Si(100)-(2×1), with one H on each dimer atom, reaction Si-H* + SiH2(NEt2)2 → Si-SiH2(NEt2)* + HNEt2 (ligand exchange on a hydrogen-ended surface), 1.18 nm² cell
functional: r2SCAN+rVV10
remark: not checked against measurements
adsorption energy before reaction (negative if bound): -0.60 eV
reaction energy (from the separated reactants to the separated products): 0.12 eV
reaction energy (from the separated reactants to the separated products, at the best site found): 0.07 eV

MgCu<sub>4</sub>In (F-43m, #216), r2SCAN-optimized geometry
functional: r2SCAN + spin-orbit coupling + Boltzmann transport with a constant relaxation time
remark: the same calculation in r2SCAN missed its lab check on Hall coefficients for a constant mean free path; the mean Hall coefficient's sign depends on the scattering that is assumed
ordinary weak-field Hall coefficient at 295 K (negative if electron-like): -0.270 ×10⁻¹⁰ m³/C

beta-Si<sub>3</sub>N<sub>4</sub>, Bi substitutional on Si, N↑ − N↓ equivalent to 0 μB at q = -1 and 1 μB at q = -2
functional: DFT-r2SCAN
remark: it has rearranged away from the named sites
mass-weighted displacement ΔQ between the charge states (-1/-2): 2.94 amu^½ Å
largest displacement of an atom between the charge states (-1/-2): 0.18 Å

reaction Cu(P(CH3)3)(acac)(g) + 9/2 [AlH(CH3)2]2(g) → CuAl2(s) + AlH2(acac)(g) + 6 Al(CH3)3(g) + P(CH3)3(g) + 7/2 H2(g), acac: acetylacetonate
functional: ωB97M(2) with measured sublimation enthalpies and rev-vdW-DF2's formation energy of the solid
remark: the same calculation in ωB97M-V missed its lab check
reaction enthalpy at 298 K: 1.23 eV

amorphous Al2O3 with 7.2 OH per nm², reaction C2H2N3* + H2 → triazole + H* at a full inhibitor layer of 1,2,4-triazole (bound by triazole + OH* → C2H2N3* + H2O; 2.7 per nm²), 1.11 nm² cell
functional: r2SCAN+rVV10
remark: this method missed its lab check on layers' densities and losses; one patch of a glass that a learned potential made; the slab has a lower form
activation barrier (from the adsorbed state): 2.71 eV
transition-state energy (relative to the separated reactants): 2.63 eV
reaction energy (from the separated reactants to the adsorbed products): 1.85 eV
reaction energy (from the separated reactants to the separated products): 2.83 eV
desorption energy of the gaseous product: 0.99 eV

Zn at the coincidence interface of Ru(0001) with N-terminated TiN(111), one solute atom per 1.01 nm², matched at 16:13 surface cells, rotated by 13.9°, TiN strained by 0.3% and 0.3%
functional: DFT-PBEsol
remark: the same calculation in r2SCAN missed its lab check; an idealized interface, with no sites tried inside the TiN
Rice-Wang change in the work of separation per solute atom (negative if embrittling) (solute on the Ru fracture surface): -0.43 eV

O diffusion along the Σ9 (114)[1-10] symmetric tilt grain boundary in bcc Mo
functional: RPBE
remark: the same calculation in r2SCAN missed its lab check
activation energy including any defect formation (along [1-10]): 0.80 eV
activation energy including any defect formation (along [22-1]): 2.18 eV

4H-SiC(0001) surface with each topmost Si atom capped by one H atom, Ru atom (in H3O4Ru; bonded to 4 O, and to 2 Si and C of the surface) of reacted RuO4 (split into ORu (on C and Si) and 3 × OH (with H from the slab, on Si)), surface coverage 1.02 nm⁻²
functional: r2SCAN on r2SCAN+rVV10 geometries
remark: other products may be lower
Bader charge of Ru (ground state): 0.66 e
Bader charge of Ru (with the core hole, counting its charge): 0.61 e
adsorbate's gain of Bader electrons with the core hole (which overstates the charge transfer): 0.51

gas-phase reaction In(NEt2)3 + H2O → In(NEt2)2(OH) + HNEt2
functional: transition-state theory on ωB97M-V//PBE0-D3(BJ)
remark: not checked against measurements; the saddle lies below the separated products; the reactants first form a complex; the barrier from the reactants' complex may be much higher; at the collision or kT/h limit
log10 of the rate per molecule in s⁻¹ under 100 Pa of the co-reactant (200 °C): 7.0

clean Cu(111), Cl atom (bonded to Al) of intact adsorbed AlCl3, surface coverage 1.14 nm⁻²
functional: r2SCAN ΔSCF on r2SCAN+rVV10 geometries
remark: its lab check passed, but had no case like this
core-level Cl 2p3/2 binding energy (from the Fermi level, calibrated to one measured line): 198.42 eV

amorphous SiOC (9 at.% C, no H, modeled as Si<sub>42</sub>C<sub>10</sub>O<sub>64</sub>), reaction Si-O + HCl → Si-Cl + H-O of one molecule with one Si-O bond, for one 1.7 Å Si–O bond selected for low transition-state energy, attacked Si coordinated by 3 O and 1 C, leaving O by 2 Si, Si–O–Si angle 125°
functional: rev-vdW-DF2 on r2SCAN+rVV10 geometries
remark: not checked against measurements; the glass is a bond-switching model
energy of the molecule beside the bond before it reacts (relative to the free gas and the empty glass): -0.47 eV

gas-phase reaction [GaCl2Br]2 → 2 GaCl2Br
functional: a collision-limit estimate on r2SCAN-D4//PBE0-D3(BJ)
remark: not checked against measurements
log10 of an upper bound on the high-pressure rate constant in s⁻¹ (200 °C): 8.6
log10 of an upper bound on the high-pressure rate constant in s⁻¹ (300 °C): 10.5
log10 of an upper bound on the high-pressure rate constant in s⁻¹ (400 °C): 11.8